DFT results

We ran ωB97M-V//ωB97X-D3(BJ) on gaseous Ti(NEtMe)4 (name: tetrakis(ethylmethylamido)titanium) and found that its change in the cation's energy on relaxing from the neutral's geometry is -0.69 eV.

When the gas-phase ion-pair formation e⁻ + MoF5(NHtBu) → MoF5⁻ + NHtBu⁺ (rearranged) + e⁻ is calculated with r²SCAN-D4//ωB97X-D3(BJ) (remark: not checked against measurements), the thermochemical threshold energy at 0 K is 4.53 eV.